First-principles data

1. Si dangling bond with two N and one O back bonds near the Si(001)/Si2N2O interface, 3.4 Å into the amorphous Si2N2O from interface 2, total charge 0, reaction: Si-H + HF → Si-F + H2: RPBE (remark: one path at one site in one model; the reactants have a lower arrangement; not checked against measurements) initial state (IS) energy with the noninteracting neutral passivated defect and HF gas molecule as the reference 0.71 eV
2. near-interface Al dangling bond with three N back bonds for Si3N4 on polar-oriented Al0.25Ga0.75N, 0.7 Å into the Al0.25Ga0.75N from interface 1, the metal face, (0001), of Al0.25Ga0.75N against Si3N4, total charge 0, reaction: among the atoms of Al-H + HF, a step that breaks Al-H and N-H and forms H-H: r2SCAN (remark: one path at one site in one model; not checked against measurements) initial state (IS) energy with the noninteracting neutral passivated defect and HF gas molecule as the reference -0.96 eV, product-state energy referenced to the isolated neutral passivated defect and gaseous HF -1.14 eV, reaction energy for infinitely separated reactants and products -1.96 eV
3. Si dangling bond with two Si and one O back bonds near the interface of Si(001) with a HfO2/SiO2 stack, 0.6 Å into the Si from interface 1, the upper (001) face of Si against SiO2, total charge 0, reaction: Si-H + HF → Si-F + H2: r2SCAN (remark: one path at one site in one model; not checked against measurements) initial state (IS) energy with the noninteracting neutral passivated defect and HF gas molecule as the reference 0.44 eV, transition-state energy relative to the isolated neutral passivated site and gas-phase HF 1.19 eV, product-state energy referenced to the isolated neutral passivated defect and gaseous HF -1.51 eV, reaction energy for infinitely separated reactants and products -1.25 eV
4. a Si dangling bond (backed by two Si and one O) near the interface of Al2O3 on Si(001), 0.6 Å into the Si from interface 1, the upper (001) face of Si against Al2O3, total charge 0, reaction: Si-H + HF → Si-F + H2: RPBE (remark: one path at one site in one model; not checked against measurements) initial state (IS) energy with the noninteracting neutral passivated defect and HF gas molecule as the reference 0.08 eV, transition-state energy relative to the isolated neutral passivated site and gas-phase HF 1.49 eV, product-state energy referenced to the isolated neutral passivated defect and gaseous HF 0.25 eV, reaction energy for infinitely separated reactants and products -0.84 eV